substrate-free Hf$_{0.5}$Zr$_{0.5}$O$_{2}$ film with a thickness of 5 cation layers, cut parallel to the (111) plane of the polar Pca21 crystal, polar axis c, Hf and Zr in alternate planes, with 3 H2O taken up on each face and 1 × (H⁺ taken off on the positive face and H⁺ added on the negative face) per 45 Å² cell by r²SCAN+rVV10 (remark: not checked against measurements) => surface stress σ$_{s}$ parallel to the 7.14 Å side of the cell (+ tensile, − compressive) 0.97 N/m, tension-positive surface stress at right angles to the cell's 7.14 Å side 1.06 N/m, shear surface stress along the 7.14 Å cell edge (absolute value) 0.14 N/m